## In4TeSe5 (P1)
r2SCAN results
modulus of elasticity in shear: 13 GPa
modulus of elasticity in tension: 32 GPa

## Ba5Sb4Te3 (C2/m)
r²SCAN+rVV10 results
B_0: 31 GPa